{"formula": "an interstitial O2 molecule in amorphous In-Ga-Zn oxide (In:Ga:Zn = 4:2:3)", "xc": "HSE06 (relaxed in HSE06)", "remark": "a learned potential made the glass; not checked against measurements, and a related check on crystals missed", "standard deviation of the (0/-2) charge transition level across sites adjacent to voids [eV]": 0.25}